Formula & Space group & Functional & Result \\
\hline
Bi$_2$Sb$_4$Se$_6$Te$_3$ & C2/m & PET-OMat-S+D3(BJ) (machine-learned potential) & lowest ω$_{opt}$(Γ) (< 0 if imaginary) 34.60 cm-1 \\
NiPt$_2$Fe & Pmmm & PET-OMat-S (machine-learned potential) & lowest ω$_{opt}$(Γ) (< 0 if imaginary) 90.41 cm-1 \\
MoAg & P21/m & DFT (PBEsol) & lowest ω$_{opt}$(Γ) (< 0 if imaginary) 97.20 cm-1 \\
Pd$_3$Ir & P$\bar{3}$m1 & PET-OMat-S (machine-learned potential) & lowest ω$_{opt}$(Γ) (< 0 if imaginary) 56.44 cm-1 \\
CuAgLi$_4$Sb$_2$ & R3m & DFT (PBE) & lowest ω$_{opt}$(Γ) (< 0 if imaginary) 45.09 cm-1 \\
ordered SrHf$_{0.5}$Zr$_{0.5}$O$_3$ & I4/m & DFT (PBEsol) & lowest ω$_{opt}$(Γ) (< 0 if imaginary) -78.28 cm-1; orientationally averaged electronic relative permittivity ε$_r$,∞ 4.561; orientationally averaged refractive index in the long-wavelength limit 2.136; double refraction (n$_e$ − n$_o$) 0.035 \\
WGeSi & I4mm & PET-OMat-S (machine-learned potential) & lowest ω$_{opt}$(Γ) (< 0 if imaginary) 174.1 cm-1 \\
SnSi$_2$Ge$_3$ & P3m1 & DFT (PBEsol) & lowest ω$_{opt}$(Γ) (< 0 if imaginary) 48.55 cm-1 \\
Cu$_3$Ag$_2$Ni & C2/m & EAM (force field) & lowest ω$_{opt}$(Γ) (< 0 if imaginary) 57.72 cm-1 \\
Cd2Zn3Se4Te & Imm2 & Stillinger-Weber (force field) & lowest ω$_{opt}$(Γ) (< 0 if imaginary) 49.53 cm-1 \\
Cd3SSeTe & Cm & PET-MAD-S 1.6 (machine-learned potential) & lowest ω$_{opt}$(Γ) (< 0 if imaginary) 36.20 cm-1 \\
LiSbTe$_2$ & P$\bar{3}$m1 & DFT (PBE) & lowest ω$_{opt}$(Γ) (< 0 if imaginary) 69.00 cm-1 \\